DFT results

We ran MS2 on CaFe2Al3 (space group P4/mmm) (+3.38% shear strain between [110] and [001]) and found that its density of electronic states g(E) within roughly 0.2 eV on either side of the Fermi level is 0.463 states/eV per atom, its spin polarization around the Fermi energy is -10.60 % and its largest atomic spin magnetic moment is 2.152 μ_B. We ran vdW-DF-C09 on PbCrF6 (space group R-3) (on the lattice of CaCrF6) and found that its density of electronic states g(E) within roughly 0.2 eV on either side of the Fermi level is 0.867 states/eV per atom, its spin polarization around the Fermi energy is 100 % and its largest atomic spin magnetic moment is 1.847 μ_B.